Formula & Symmetry & Case & Functional & Theoretical band gap [eV] \\
\hline
tetragonal As$_2$Ge$_2$NbTi & P4mm, No. 99 & - & HSE06 hybrid DFT & 0.00 \\
rhombohedral AlGaN$_2$ & R3m, No. 160 & biaxially strained by +1% in the (0001) plane & HLE17 & 3.12 \\
RuIr5 & Cmmm & +2% biaxial strain in the (001) plane & r2SCAN meta-GGA & 0.00 \\
AlSnS2 & I4/mcm & - & TM & 0.00 \\
monoclinic AlGaHgSe$_2$ & C2/m, No. 12 & - & DFT-LDA & 1.11 \\
rhombohedral Ag$_2$Br$_6$GeSn & R3, No. 146 & - & HSE06 hybrid DFT & 2.56 \\
tetragonal RhTi$_3$Zn$_2$ & P4mm, No. 99 & - & DFT (PBEsol) & 0.00 \\
monoclinic S$_4$WZn & C2/c, No. 15 & - & HSE06 hybrid DFT & 0.36 \\
tetragonal CuIn$_2$O$_4$ & I4/mmm, No. 139 & - & HSE06 hybrid DFT & 0.00 \\
Sn2PbSiO8 & Imm2 & on the lattice of Sn2GeSiO8 & PBE0 & 4.05 \\
tetragonal GeMgSe$_4$Zn & I-4, No. 82 & cell parameters taken from ZnCdGeSe$_4$ & WC & 1.72 \\
tetragonal AgCdCuGeSe$_4$ & I-4, No. 82 & - & vdW-DF2 & 0.00 \\